{"compound": "InPdRuMg", "space_group": "F-43m", "system": "-1.6% biaxial strain in the (111) plane", "method": "r2SCAN+D3(BJ)", "calculated band gap [eV]": 0.00}
{"compound": "B19 TiPd", "space_group": "Pmma", "system": "+1.12% shear strain between [001] and [100]", "method": "r2SCAN+SOC", "calculated band gap [eV]": 0.00}